Computed values

β-gallium(III) oxide, Be$_{\mathrm{Ga}}$-Sn$_{\mathrm{Ga}}$ complex, charge +1, spin 1/2, on the Ga site with 4 O at a mean 1.84 Å and the Ga site with 6 O at a mean 2.00 Å, about Cs symmetry, nucleus: Ga with 6 O at 1.94 to 2.09 Å, 4.18 Å from the atom with the most spin, mean of 2 alike
functional: DD-PBE0 on HSE06 geometries
remark: the isotropic part lacks core polarization
isotropic ⁶⁹Ga hyperfine coupling a: -3.09 MHz
axial ⁶⁹Ga hyperfine coupling b (A∥ = a + 2b): 0.22 MHz

a-SiO_x with x = 1.5 (simulation cell: Si$_{44}$O$_{66}$), reaction Si-Si + HCl → Si-Cl + H-Si of one molecule with one Si-Si bond, at one 2.31 Å bond picked as typical, with the attacked Si bonded to 1 O and 3 Si, and the leaving Si to 3 O and 1 Si at angles of 105°, 111° and 116° to the bond
functional: PBE0-D3(BJ) on r2SCAN+rVV10 geometries
remark: not checked against measurements; the glass is a bond-switching model
energy of the molecule beside the bond before it reacts (relative to the free gas and the empty glass): -0.28 eV

RuAl(001)/KNbO$_3$(001)/RuAl(001) capacitor (P4mm film, Ru-terminated electrodes) under short-circuit boundary conditions, 16 cation planes thick, ending in NbO2 below and KO above, CsCl-type RuAl strained to fit the film, abrupt single-domain model
functional: r2SCAN+rVV10
remark: not checked against measurements
lower principal strain of the electrode to fit the film (positive if tensile): -5.8 %
higher principal strain of the electrode to fit the film (positive if tensile): -5.8 %

α-aluminum oxide, C$_{\mathrm{Al}}$-V$_{\mathrm{O}}$ complex, net spin 0 μB at charge +3 and 1 μB at charge +2, in a metastable form at charge +3
functional: DD-r2SCAN
remark: one charge is never the lowest (negative U); such values missed their lab check
emission width at 0 K (hole capture at charge +2): 0.98 eV

amorphous Ga-Zn oxide (Ga:Zn = 5:1), Ga atom (neighbours O at 1.86, 1.90, 1.99, 2.11, 2.22 and 2.22 Å; nearest metal Ga at 2.89 Å; 5.14 Å from the defect) at an O vacancy holding one H (charge 0; as H on metal; the missing O was bonded to 3 Ga; nearest metals Ga at 2.0 Å, Ga at 2.0 Å, Ga at 2.1 Å, Ga at 3.2 Å and Ga at 3.4 Å)
functional: r²SCAN
remark: not checked against measurements; a learned potential made the glass; it may ionize in a larger cell; this method's Ga and In couplings were 30 to 70% too small in two measured radicals; the isotropic part lacks core polarization; this form is never the stable one in HSE06
isotropic ⁶⁹Ga hyperfine coupling: 205 MHz
principal ⁶⁹Ga hyperfine value (smallest in size): 201 MHz
principal ⁶⁹Ga hyperfine value (middle in size): 201 MHz
principal ⁶⁹Ga hyperfine value (largest in size): 212 MHz

Si-O bond breaking in silicon oxynitride (modeled by the cluster Si(NH$_2$)$_3$-OSiH$_3$) by H2O with assistance from NH$_3$ in aqueous solution, 3 further explicit waters, etchant at 1 mol/L, associative path
functional: LC-ωPBE-D3(BJ)/SMD//B3LYP-D4
remark: this method missed its lab check; the change with temperature is unreliable; probably overstates the barrier, as another protonated group would leave first
log10 of the Eyring rate per bond in s⁻¹ (80 °C, 1 mol/L of etchant): 1.1

rhombohedral LaAlO3 in R-3c, interstitial Si
functional: r2SCAN with HSE06 band edges
remark: a lower state may be missing; an unsure finite-size correction; a charge may not be stable
zero phonon line (hole capture at charge +3): 3.11 eV
relaxation energy (hole capture at charge +3): 1.92 eV
mean phonon energy (hole capture at charge +3): 49 meV
classical barrier to nonradiative capture (hole capture at charge +3): 0.18 eV
emission width at 300 K (hole capture at charge +3): 0.84 eV

Ca-doped antipolar orthorhombic Pbca Hf$_{0.5}$Zr$_{0.5}$O$_2$ with 6.25% Ca on the cation sites and 3.12% charge-compensating O vacancies on the O sites, clamped to the polar phase's (111) plane at 0% biaxial strain, in its own lowest orientation, one quasi-random Hf15Zr15Ca2O62 cell
functional: r2SCAN+rVV10
remark: not checked against measurements
energy relative to the polar Pca21 film: -17.4 meV per formula unit

amorphous indium zinc oxide with an atomic In:Zn ratio of 1:2, Zn atom (bonded to 4 O; 3.78 Å from the defect) at an O vacancy (charge 0; the missing O was bonded to 2 In and 2 Zn; nearest metals In at 1.7 Å, Zn at 2.1 Å, Zn at 2.4 Å, In at 2.6 Å and Zn at 3.2 Å)
functional: r²SCAN
remark: not checked against measurements; a learned potential made the glass; it may ionize in a larger cell; with the core hole its sign may differ
initial-state Zn 1s binding-energy shift (relative to its element's mean in the defect-free film): 0.10 eV
initial-state Zn 1s binding-energy shift (relative to the same atom without the defect): 0.02 eV

diamond-cubic Ge in Fd-3m, I on Ge's site, charge +1, no free-carrier scattering
functional: HSE06 (partly with r2SCAN force constants) + T-matrix and Boltzmann transport
remark: the same calculation in r2SCAN missed its lab check on dopants that give free carriers; rough, as it's largely extrapolated to long waves; rough, as its electronic state depends on the k-points; the force constants are rough
lattice thermal conductivity at 300 K (1e21 defects/cm³): 9.60 W/(m K)

bare zinc-blende ZnS(110), etch step ClF3(g) → ClF2 (on 1 S and 1 Zn) + F (on 1 Zn) (ClF3 breaking its Cl-F bond), 1.22 nm² cell
functional: r2SCAN+rVV10
remark: not checked against measurements
adsorption energy before reaction (negative if bound): -1.23 eV
reaction energy (from the separated reactants to the product): -1.50 eV

interstitial H in amorphous In-W oxide (In:W = 5:1), charge +1, as a hydroxyl whose O is bonded to In at 2.08 Å, In at 2.12 Å, with the next O 1.7 Å from H
functional: r²SCAN
remark: a learned potential made the glass; this method's wavenumbers just missed their lab check
harmonic O-H stretch wavenumber: 3207 cm-1
O-H bond length: 0.989 Å
Bader charge of H: 0.64 e

interstitial H in amorphous In-Ti oxide (In:Ti = 5:1)
functional: r²SCAN
remark: a learned potential made the glass; not checked against measurements
standard deviation over sites of the lowest single-hop barrier (charge +1, the proton moves to another O): 0.31 eV

AlTi$_2$C in P6$_3$/mmc, vacancy-assisted beryllium migration, on Al's site, paired with a vacancy of Al
functional: PBEsol on r2SCAN geometries
remark: the same calculation in r2SCAN missed its lab check
activation energy of diffusion at a fixed vacancy concentration: 0.83 eV

Mg adatom at a close-packed Nb(110) step
functional: transition-state theory on PBEsol
remark: the same calculation in r2SCAN+rVV10 missed its lab check on barriers
rate per path of descending the step by a hop (25 °C): 5500 s⁻¹
rate per path of descending the step by a hop (100 °C): 310000 s⁻¹
rate per path of descending the step by a hop (250 °C): 3e+07 s⁻¹
rate per path of descending the step by a hop (400 °C): 3.9e+08 s⁻¹

zinc blende ZnO:S with S on 2.08% of anion sites, stress-free, Zn48O47S cell
functional: HSE06 on r2SCAN+rVV10 geometries
remark: not checked against measurements
energy relative to the wurtzite phase: 21.4 meV per formula unit

gaseous Ru(chd)(CO), name: carbonyl(1,3-cyclohexadiene)ruthenium
functional: G0W0@ωB97X-D3(BJ)//ωB97X-D3(BJ)
remark: not checked against measurements
binding energy of occupied level 1 (counted from the highest, with levels of like energy grouped): 7.6 eV
binding energy of occupied level 2 (counted from the highest, with levels of like energy grouped): 7.7 eV
binding energy of occupied level 3 (counted from the highest, with levels of like energy grouped): 8.1 eV
binding energy of occupied level 4 (counted from the highest, with levels of like energy grouped): 8.6 eV
binding energy of occupied level 5 (counted from the highest, with levels of like energy grouped): 9.5 eV
binding energy of occupied level 6 (counted from the highest, with levels of like energy grouped): 11.1 eV

initially bare Ag(111), after adsorbing 10.4 N per nm², reaction 1/2 N2(g) → N(surface), 0.86 nm² cell
functional: r2SCAN+rVV10
remark: this method missed its lab check; a rebuilt layer, which a real surface needn't reach
mean reaction energy (from zero up to this coverage): 2.48 eV
mean reaction energy (from 7.0 per nm² up to this coverage): 2.57 eV

c-BN, substitutional Cu impurity at the B site, charge -1, spin 1/2, about Cs symmetry, nucleus: N with 3 B at 1.49 to 1.51 Å and 1 Cu at 1.81 Å, 1.81 Å from the atom with the most spin, mean of 2 alike
functional: r2SCAN on HSE06 geometries
quadrupole coupling eQVzz/h of ¹⁴N: -1.73 MHz
net spin on the atom (in its Voronoi cell): 0.087 electrons

gaseous MoO2(NH2)(iPr-amd), name: amido(N,N'-diisopropylacetamidinato)dioxomolybdenum
functional: ωB97X-D3(BJ)
Hirshfeld charge on the Mo atom: 0.90 e
Hirshfeld charge on each O atom: -0.37 e
Hirshfeld charge on the amido ligand: -0.12 e
Hirshfeld charge on the N,N'-diisopropylacetamidinato ligand: -0.03 e

gaseous BH(AsH3), name: (arsine)hydridoboron
functional: binary-encounter-Bethe (BEB) theory on G0W0 levels//ωB97X-D3(BJ)
remark: not checked against measurements; a ground state's spin is unsure; a species has a lower, rearranged form
total electron-impact ionization cross section at 50 eV: 8.52 Å²
total electron-impact ionization cross section at 70 eV: 8.43 Å²
total electron-impact ionization cross section at 100 eV: 7.73 Å²
total electron-impact ionization cross section at 200 eV: 5.64 Å²
total electron-impact ionization cross section at 500 eV: 3.10 Å²
total electron-impact ionization cross section at 1000 eV: 1.83 Å²

reaction Cu(P(CH3)3)(acac)* → Cu(acac)* + P(CH3)3* on Al-terminated θ-CuAl2(001) precovered with 5.5 C2H5 per nm², 1.83 nm² cell, acac: acetylacetonate
functional: r2SCAN+rVV10//rev-vdW-DF2
remark: the same calculation in rev-vdW-DF2 missed its lab check on clean surfaces' barriers; the surface itself rearranges; the layer rearranges into a higher form than its reference, and a lower one may exist; a lower path, on which other bonds change too, may exist; it binds differently on the clean surface; the clean surface's value is doubtful
energy of the transition state less that on the clean surface, both relative to the gas: 2.43 eV

α-cristobalite SiO$_2$(101) surface with 4.9 single silanol groups per nm², band of the O-H stretch of hydrogen-bonded OH bonded to Si (the lower in wavenumber of 2 such; one mode per cell) at the reacting site after the step Sn-O-H* + HfCl4 → Sn-O-HfCl3* + HCl (earlier: SnCl4 binds at O-H and loses Cl as HCl, then H2O replaces the grafted group's Cl with OH, releasing HCl (three times)), 1.6 nm² cell
functional: GGA-PBEsol
remark: such values missed their lab check in r2SCAN+rVV10; the product may have lower forms
harmonic wavenumber: 3357 cm-1

vacancy-compensated Ga-doped Pca2₁ Hf$_{0.5}$Zr$_{0.5}$O$_2$, Ga on 12.5% of cation sites and vacancies on 3.12% of O sites, clamped to the polar phase's (111) plane at +2% biaxial strain, in its own lowest orientation, one quasi-random Hf14Zr14Ga4O62 cell
functional: GGA-PBEsol
remark: not checked against measurements; the polar phase is strongly distorted; the best-oriented polar phase is strongly distorted
energy relative to the polar Pca21 film: -1.6 meV per formula unit

Σ3 (111)[1$\bar{1}$0] symmetric tilt CSL boundary in CsCl-type RhAl with Al substituted by Sn, one solute atom per 0.61 nm²
functional: RPBE
remark: not checked against measurements
segregation energy from a substitutional site in bulk RhAl (negative if bound) (most stable site): -0.72 eV

amorphous In-Ga-Zn-O (In:Ga:Zn = 5:1:6), Zn atom (bonded to 4 O; 3.36 Å from the defect) at an O vacancy with one H 2.0 Å away (charge -1; as H on metal; the missing O was bonded to 1 In, 1 Ga and 1 Zn; the metals nearest to the vacant site are Zn at 1.6 Å, Ga at 1.7 Å, In at 2.3 Å, Zn at 3.4 Å and In at 3.4 Å)
functional: r²SCAN
remark: not checked against measurements; a learned potential made the glass; it may ionize in a larger cell; metals trap two of the electrons, and in HSE06 such forms are almost never as stable as charge +1; without the cell's charged background, about 0.2 eV higher per unit of positive charge; with the core hole its sign may differ
initial-state Zn 1s binding-energy shift (relative to its element's mean in the defect-free film): 0.38 eV
initial-state Zn 1s binding-energy shift (relative to the same atom without the defect): -0.06 eV

decomposition of adsorbed SiClN(CH$_3$)$_2$ to adsorbed SiN(CH$_3$)$_2$ and adsorbed Cl on silicon-terminated HfSi(210) (indexed with b < c < a)
functional: harmonic transition-state theory on optB88-vdW//rev-vdW-DF2
remark: the same calculation in rev-vdW-DF2 missed its lab check on barriers
log10 of the forward rate constant in s⁻¹ (200 °C): 12.2
log10 of the forward rate constant in s⁻¹ (300 °C): 12.3
log10 of the forward rate constant in s⁻¹ (400 °C): 12.4
log10 of the backward rate constant in s⁻¹ (300 °C, per site at unit coverages): 8.7

reaction Rh(C2H4)2(Cp)* → Rh(C2H4)(Cp)* + C2H4* on Rh(111) precovered with 7.6 CO per nm², 1.57 nm² cell
functional: RPBE//rev-vdW-DF2
energy of the transition state less that on the clean surface, both relative to the gas: 1.34 eV

hydroxylated (0001) surface of wurtzite ZnO with 5.6 bridging OH groups per nm², surface O atom (bonded to H and Zn, and to Sn of the adsorbate; accepting an H bond from O, donating an H bond to O; 0.7 Å above the adsorbate-free surface's top heavy atom) beside the adsorbed product of the step O-Sn(iPr)(NMe2)2* + H2O → O-Sn(iPr)(NMe2)(OH)* + HNMe2 (earlier: Sn(iPr)(NMe2)3 binds at O-H and loses NMe2 as HNMe2), coverage 0.92 per nm²
functional: r2SCAN ΔSCF on r2SCAN+rVV10 geometries
remark: its lab check passed, but had no case like this; the slab has an unscreened polarization field; the product may have lower forms
final-state (screening) part of the O 1s shift (relative to the substrate's own line): 0.92 eV

Cr$_2$O$_3$ bulk phase in R-3c, etch reaction 1/2 Cr2O3(s) + 3 CH3COOH(g) → Cr(CH3COO)3(g) + 1.5 H2O(g)
functional: ωB97M-V//r2SCAN+rVV10
remark: only r2SCAN+rVV10 has a lab check's verdict; the last uptake includes an O atom's return to its site
overall reaction energy per atom removed: 0.59 eV

Si$_3$H$_8$* → SiH$_3$SiHSiH$_3$* + H* on F-precovered, Si-terminated NbSi$_2$(10$\bar{1}$2) (16.3 F/nm²), 1.53 nm² cell
functional: r2SCAN+rVV10//rev-vdW-DF2
remark: the same calculation in rev-vdW-DF2 missed its lab check on clean surfaces' barriers; the layer has a lower arrangement that the search missed; the surface itself rearranges; counts from the reactant's rearranged layer; may include a further rebuilding of the surface
energy of the transition state relative to the gas-phase reactant: 0.64 eV

bare anatase TiO2(101), Cl atom (in ClH2Si; bonded to Si, and to Ti of the surface) of reacted SiH2Cl2 (split into ClH2Si (on O and Ti) and Cl (on Ti)), coverage 0.86 per nm²
functional: r2SCAN on r2SCAN+rVV10 geometries
remark: other products may be lower
Bader charge of Cl (ground state): -0.75 e
Bader charge of Cl (with the core hole, counting its charge): 0.01 e
adsorbate's gain of Bader electrons with the core hole (which overstates the charge transfer): 0.17